[r2SCAN] amorphous InZnO_x (In/Zn = 2/1), In atom (bonded to 5 O; to 6 O without the defect; 2.69 Å from the defect) at an O vacancy (charge +2; the missing O was bonded to 3 In; nearest metals In at 2.3 Å, In at 2.7 Å, In at 2.8 Å, Zn at 2.9 Å and Zn at 3.0 Å) (remark: such values missed their lab check, which had only other elements; a learned potential made the glass; includes a lasting rearrangement of the glass): C_Q(¹¹⁵In) = 274 MHz, quadrupolar asymmetry parameter ηQ = 0.66
[r2SCAN] amorphous InZnO_x (In/Zn = 5/1), In atom (bonded to 6 O; 2.60 Å from the defect) at interstitial H (charge -1; as a hydroxyl; nearest metals Zn at 2.6 Å, In at 2.6 Å, In at 2.7 Å, In at 2.8 Å and In at 2.8 Å) (remark: such values missed their lab check, which had only other elements; a learned potential made the glass; it may ionize in a larger cell; metals trap two of the electrons, and in HSE06 such forms are almost never as stable as charge +1; includes a lasting rearrangement of the glass): C_Q(¹¹⁵In) = 169 MHz, quadrupolar asymmetry parameter ηQ = 0.84
[HSE06 on r2SCAN geometries] In-Ga-Zn oxide (amorphous, 1:4:1 metal atomic ratio), In atom (bonded to 5 O at 1.99 to 2.55 Å), quenched structure 3, no defects (remark: such values missed their lab check, which had only other elements; a learned potential made the glass): C_Q(¹¹⁵In) = -369 MHz
[r2SCAN] a-In2O3, In atom (bonded to 6 O; 2.99 Å from the defect) at interstitial H (charge +1; as a hydroxyl; nearest metals In at 2.4 Å, In at 2.6 Å, In at 2.7 Å, In at 2.9 Å and In at 3.0 Å) (remark: such values missed their lab check, which had only other elements; a learned potential made the glass): C_Q(¹¹⁵In) = 232 MHz, quadrupolar asymmetry parameter ηQ = 0.72
[HSE06 on r2SCAN geometries] In-Ga-Zn oxide (amorphous, 3:1:1 metal atomic ratio), In atom (bonded to 4 O at 2.06 to 2.11 Å), quenched structure 8, no defects (remark: such values missed their lab check, which had only other elements; a learned potential made the glass): C_Q(¹¹⁵In) = -115 MHz
[HSE06 on r2SCAN geometries] In-Ga-Zn oxide (amorphous, 3:2:1 metal atomic ratio), In atom (neighbours O at 2.07, 2.10, 2.11, 2.11 and 2.26 Å; nearest metal Ga at 2.91 Å; 2.33 Å from the defect) at an O vacancy (charge +2; the missing O was bonded to 4 In; nearest metals In at 2.3 Å, In at 2.5 Å, In at 2.6 Å, In at 2.9 Å and In at 3.2 Å) (remark: such values missed their lab check, which had only other elements; a learned potential made the glass): C_Q(¹¹⁵In) = 228 MHz, quadrupolar asymmetry parameter ηQ = 0.76
[HSE06 on r2SCAN geometries] In-Ga-Zn oxide (amorphous, 5:1:6 metal atomic ratio), In atom (with a share of the trapped electrons; neighbours O at 2.15, 2.17, 2.24 and 2.49 Å; nearest metal Zn at 2.72 Å; 3.1 Å from the defect) at interstitial H (charge -1; as a hydroxyl; nearest metals Zn at 2.4 Å, Zn at 2.4 Å, In at 2.6 Å, In at 2.7 Å and Ga at 3.1 Å) (remark: such values missed their lab check, which had only other elements; a learned potential made the glass; it may ionize in a larger cell; metals trap two of the electrons, and in HSE06 such forms are almost never as stable as charge +1): C_Q(¹¹⁵In) = -333 MHz, quadrupolar asymmetry parameter ηQ = 0.75
[HSE06 on r2SCAN geometries] amorphous In-Ga oxide (In:Ga = 3:1), In atom (bonded to 6 O at 2.11 to 2.34 Å), defect-free, quenched sample 8 (remark: such values missed their lab check, which had only other elements; a learned potential made the glass): C_Q(¹¹⁵In) = 197 MHz
[HSE06 on r2SCAN geometries] amorphous InGaO_x (In/Ga = 1/2), In atom (bonded to 5 O at 2.01 to 2.56 Å), quenched structure 5, no defects (remark: such values missed their lab check, which had only other elements; a learned potential made the glass): C_Q(¹¹⁵In) = 406 MHz
[r2SCAN] In-Ga-Zn oxide (amorphous, 10:1:1 metal atomic ratio), In atom (with a share of the trapped electrons; neighbours O at 2.04, 2.29, 2.41 and 2.55 Å; nearest metal In at 2.98 Å; 2.51 Å from the defect) at interstitial H (charge -1; as a hydroxyl; nearest metals In at 2.5 Å, In at 2.6 Å, In at 2.7 Å, In at 2.7 Å and In at 3.0 Å) (remark: such values missed their lab check, which had only other elements; a learned potential made the glass; it may ionize in a larger cell; metals trap two of the electrons, and in HSE06 such forms are almost never as stable as charge +1; includes a lasting rearrangement of the glass): C_Q(¹¹⁵In) = -517 MHz, quadrupolar asymmetry parameter ηQ = 0.21
[r2SCAN] In-Ga-Zn oxide (amorphous, 2:3:1 metal atomic ratio), In atom (bonded to 5 O; 2.40 Å from the defect) at an O vacancy (charge +2; the missing O was bonded to 2 In, 1 Ga and 1 Zn; nearest metals In at 2.0 Å, Zn at 2.0 Å, In at 2.4 Å, Ga at 2.6 Å and Ga at 3.6 Å) (remark: such values missed their lab check, which had only other elements; a learned potential made the glass): C_Q(¹¹⁵In) = 342 MHz, quadrupolar asymmetry parameter ηQ = 0.42
[r2SCAN] amorphous In-Ga-Zn oxide (In:Ga:Zn = 4:1:1), In atom (bonded to 5 O; 3.15 Å from the defect) at an O vacancy holding one H (charge +1; as H on metal; the missing O was bonded to 3 In; nearest metals In at 2.1 Å, In at 2.3 Å, In at 2.5 Å, In at 3.1 Å and In at 3.2 Å) (remark: such values missed their lab check, which had only other elements; a learned potential made the glass; the sign means little, as η is near 1): C_Q(¹¹⁵In) = -282 MHz, quadrupolar asymmetry parameter ηQ = 0.91
[r2SCAN] In-Ga-Zn oxide (amorphous, 3:1:2 metal atomic ratio), In atom (bonded to 5 O; to 6 O without the defect; 2.55 Å from the defect) at an O vacancy holding two H (charge +2; as one H on metal and a hydroxyl; the missing O was bonded to 4 In; nearest metals In at 2.1 Å, In at 2.3 Å, In at 2.3 Å, In at 2.6 Å and Ga at 3.5 Å) (remark: such values missed their lab check, which had only other elements; a learned potential made the glass): C_Q(¹¹⁵In) = 215 MHz, quadrupolar asymmetry parameter ηQ = 0.28
[r2SCAN] amorphous In-Ga-Zn oxide (In:Ga:Zn = 2:1:3), In atom (bonded to 6 O; to 5 O without the defect; 3.34 Å from the defect) at interstitial H (charge -1; as H on metal; nearest metals Ga at 1.6 Å, Zn at 1.9 Å, Zn at 3.1 Å, In at 3.2 Å and In at 3.3 Å) (remark: such values missed their lab check, which had only other elements; a learned potential made the glass; usually not the lowest form at this charge; includes a lasting rearrangement of the glass): C_Q(¹¹⁵In) = 296 MHz, quadrupolar asymmetry parameter ηQ = 0.67
[r2SCAN] amorphous InGaO_x (In/Ga = 2/1), In atom (bonded to 5 O; 3.45 Å from the defect) at interstitial H (charge -1; as H on metal; nearest metals In at 1.8 Å, In at 2.0 Å, In at 2.1 Å, Ga at 3.2 Å and In at 3.5 Å) (remark: such values missed their lab check, which had only other elements; a learned potential made the glass; usually not the lowest form at this charge): C_Q(¹¹⁵In) = -350 MHz, quadrupolar asymmetry parameter ηQ = 0.37
[LAK on r2SCAN geometries] In-Ga-Zn oxide (amorphous, 1:1:2 metal atomic ratio), In atom (with a share of the trapped electrons; neighbours O at 2.10, 2.20 and 2.21 Å; nearest metal In at 2.86 Å; 1.7 Å from the defect) at an O vacancy with one H 3.1 Å away (charge -1; as H on metal; the missing O was bonded to 1 In, 1 Ga and 2 Zn; the metals nearest to the vacant site are In at 1.7 Å, In at 2.1 Å, Zn at 2.2 Å, Ga at 2.7 Å and Zn at 3.2 Å) (remark: such values missed their lab check, which had only other elements; a learned potential made the glass; metals trap two of the electrons, and in HSE06 such forms are almost never as stable as charge +1; includes a lasting rearrangement of the glass): C_Q(¹¹⁵In) = -258 MHz, quadrupolar asymmetry parameter ηQ = 0.46
[LAK on r2SCAN geometries] amorphous InZnO_x (In/Zn = 1/2), In atom (bonded to 5 O; to 6 O without the defect; 3.56 Å from the defect) at an O vacancy (charge +2; the missing O was bonded to 2 In and 2 Zn; nearest metals Zn at 1.7 Å, In at 2.2 Å, In at 2.3 Å, Zn at 2.9 Å and Zn at 3.2 Å) (remark: such values missed their lab check, which had only other elements; a learned potential made the glass): C_Q(¹¹⁵In) = 231 MHz
[r2SCAN] In-Ga-Zn oxide (amorphous, 2:1:2 metal atomic ratio), In atom (bonded to 5 O at 2.06 to 2.35 Å), quenched structure 5, no defects (remark: such values missed their lab check, which had only other elements; a learned potential made the glass): C_Q(¹¹⁵In) = -226 MHz, quadrupolar asymmetry parameter ηQ = 0.19
[HSE06 on r2SCAN geometries] amorphous InZnO_x (In/Zn = 1/1), In atom (bonded to 5 O; 3.18 Å from the defect) at interstitial H (charge +1; as a hydroxyl; nearest metals Zn at 2.5 Å, Zn at 2.6 Å, Zn at 2.6 Å, In at 2.6 Å and In at 2.8 Å) (remark: such values missed their lab check, which had only other elements; a learned potential made the glass): C_Q(¹¹⁵In) = -152 MHz
[HSE06 on r2SCAN geometries] In-Ga-Zn oxide (amorphous, 1:2:1 metal atomic ratio), In atom (bonded to 6 O; 3.99 Å from the defect) at an O vacancy holding two H (charge +2; as one H on metal and a hydroxyl; the missing O was bonded to 2 In, 1 Ga and 1 Zn; nearest metals Zn at 2.0 Å, In at 2.2 Å, In at 2.3 Å, Ga at 2.5 Å and In at 3.4 Å) (remark: such values missed their lab check, which had only other elements; a learned potential made the glass): C_Q(¹¹⁵In) = -277 MHz
[HSE06 on r2SCAN geometries] In-Ga-Zn oxide (amorphous, 1:3:2 metal atomic ratio), In atom (bonded to 6 O at 2.09 to 2.47 Å), quenched structure 6, no defects (remark: such values missed their lab check, which had only other elements; a learned potential made the glass): C_Q(¹¹⁵In) = 266 MHz
[LAK on r2SCAN geometries] amorphous InGaO_x (In/Ga = 1/5), In atom (bonded to 6 O; 2.55 Å from the defect) at interstitial H (charge -1; as a hydroxyl; nearest metals In at 2.5 Å, Ga at 2.6 Å, Ga at 2.6 Å, In at 3.0 Å and Ga at 3.2 Å) (remark: such values missed their lab check, which had only other elements; a learned potential made the glass; metals trap two of the electrons, and in HSE06 such forms are almost never as stable as charge +1): C_Q(¹¹⁵In) = 176 MHz
[r2SCAN] amorphous InGaO_x (In/Ga = 1/1), In atom (bonded to 6 O; 3.44 Å from the defect) at an O vacancy holding one H (charge +1; as H on metal; the missing O was bonded to 2 In and 2 Ga; nearest metals Ga at 1.6 Å, In at 2.2 Å, In at 2.3 Å, Ga at 2.6 Å and Ga at 3.6 Å) (remark: such values missed their lab check, which had only other elements; a learned potential made the glass; the sign means little, as η is near 1): C_Q(¹¹⁵In) = 235 MHz, quadrupolar asymmetry parameter ηQ = 0.90
[HSE06 on r2SCAN geometries] In-Ga-Zn oxide (amorphous, 5:1:3 metal atomic ratio), In atom (bonded to 5 O at 2.06 to 2.22 Å), quenched structure 6, no defects (remark: such values missed their lab check, which had only other elements; a learned potential made the glass): C_Q(¹¹⁵In) = -188 MHz